DFT results

Q: What does RPBE give for Zr2Pt7Au (001) in #38?
A: The E_ads(H) from RPBE is -0.26 eV, the RPBE adsorption energy of OH is 0.95 eV and the ΔE(*H) − ΔE(*OH) (GGA-RPBE) is -1.21 eV.

Task: estimate the RPBE result for C40 NbGe2 (11-21) (slab: large).
Answer: E_ads(H) from RPBE -0.01 eV